Computed values

Crystal & Case & Theory & Mixing enthalpy ΔH$_{mix}$ with respect to In$_{3}$Ga$_{3}$Se$_{4}$Te$_{2}$ and In$_{3}$Al$_{3}$Se$_{4}$Te$_{2}$ in the same 2D structure [meV per atom] \\
\hline
In3AlGa2Se4Te2 & sheet & PET-OMat-S (machine-learned potential) & -2.541 \\